LDA run on ZnHg4SeTe4 (space group R3m) finished: calculated electronic band gap = 0.00 eV
PBE run on GeAlAsSe (space group P4/mmm), (110) surface, 16.4 Å film (remark: doubtful) finished: surface energy σ = 0.20 J/m^2